Calculated properties

Ti2ZrHfO8 (Pm) was studied in MACE-MPA-0 (machine-learned potential) (remark: doubtful: the cell and its end members may not have kept one structure), where its ΔE_mix vs. P21/m HfTiO4 and P21/m ZrTiO4 equals 0.562 meV/atom.